Calculated properties

According to DFT-HSE06, YAg intermetallic (Cmcm) has a min. optical phonon freq. at Γ (imag. as negative) of 86.71 1/cm.
At the DFT-HSE06 level, VPt intermetallic (Cmmm) shows a min. optical phonon freq. at Γ (imag. as negative) of -32.78 1/cm.
At the DFT-PBEsol level, Sb₂Ga₃BP₆ (Pmm2) shows a min. optical phonon freq. at Γ (imag. as negative) of -39.22 1/cm.
According to DFT-PBEsol, Au₄SnSiBi₄ (Pm) (+1.5% equibiaxial strain in (001)) has a min. optical phonon freq. at Γ (imag. as negative) of 12.00 1/cm.
At the DFT-r2SCAN level, Al₃P₂Sb (I4̄m2) (+2% strain applied along the [001] axis) shows a min. optical phonon freq. at Γ (imag. as negative) of 89.56 1/cm, an orientation-averaged phonon thermal conductivity at 300 K of 33.95 W m-1 K-1, a lattice contribution to the thermal conductivity normal to the c axis at 300 K of 39.69 W m-1 K-1 and an isotropic average of the lattice thermal conductivity tensor at 300 K in the absence of isotopic disorder of 34.48 W m-1 K-1.
At the AM05 level, the sodium niobium sulfide NaNbS₃ (R3̄) shows a min. optical phonon freq. at Γ (imag. as negative) of 56.88 1/cm.
According to DFT-PBEsol, LuCuGa (P63/mmc) has a min. optical phonon freq. at Γ (imag. as negative) of 65.39 1/cm.
According to DFT-r2SCAN, Mn₂CoAl intermetallic (F4̄3m) (+1.5% equibiaxial strain in (110)) (remark: doubtful: the run may have ended in a false, metastable or unconverged electronic or spin state) has a min. optical phonon freq. at Γ (imag. as negative) of 151.3 1/cm.
At the rev-vdW-DF2 level, 1T-PdSe₂ (P3̄m1) (external pressure of 20 GPa) shows a min. optical phonon freq. at Γ (imag. as negative) of 135.2 1/cm.
According to WC, the cesium rubidium palladium chloride CsRbPdCl₄ (Pmmm) has a min. optical phonon freq. at Γ (imag. as negative) of 55.26 1/cm.
According to PET-OMAD-S (machine-learned potential), CuAgBi intermetallic (P6₃mc) (cell parameters taken from CuInBi) has a min. optical phonon freq. at Γ (imag. as negative) of 17.27 1/cm.
At the DFT-PBEsol level, WMoRu5Rh (Amm2) shows a min. optical phonon freq. at Γ (imag. as negative) of 115.3 1/cm, an EPC constant λ of 0.407 and an electronic mean free path at T = 300 K of 6.812 nm.
According to r²SCAN+D3(BJ), InBrCl₂ (P1) has a min. optical phonon freq. at Γ (imag. as negative) of 61.94 1/cm.
According to PET-OMAD-S (machine-learned potential), TaTi₂W₃ intermetallic (Amm2) has a min. optical phonon freq. at Γ (imag. as negative) of 120.1 1/cm.
According to DFT-PBEsol, the magnesium zinc cadmium selenide Mg₂ZnCdSe₄ (Cm) (+1% equibiaxial strain in (010)) has a min. optical phonon freq. at Γ (imag. as negative) of 43.25 1/cm, a direction-averaged optical dielectric constant of 5.982 and an orientationally averaged refractive index in the long-wavelength limit of 2.446.
According to DFT-PBEsol, Cd₂Hg₂SeS₂Te (Pm) (+1% strain applied along the [010] axis) has a min. optical phonon freq. at Γ (imag. as negative) of 16.43 1/cm.